In-Ga-Zn oxide (amorphous, 1:1:2 metal atomic ratio), Zn atom (neighbours O at 1.93, 1.94, 1.97 and 2.07 Å; nearest metal Zn at 2.87 Å; 2.25 Å from the defect) at interstitial H (charge +1; as a hydroxyl; nearest metals Zn at 2.2 Å, Zn at 2.5 Å, Zn at 2.5 Å, In at 2.7 Å and Zn at 3.1 Å) | r2SCAN (remark: not checked against measurements; a learned potential made the glass; without the cell's charged background, about 0.2 eV higher per unit of positive charge; with the core hole its sign may differ) | initial-state Zn 1s binding energy relative to the average for zinc in the defect-free film: -0.13 eV | Zn 1s BE shift (initial state only, same atom, defective minus pristine): 0.41 eV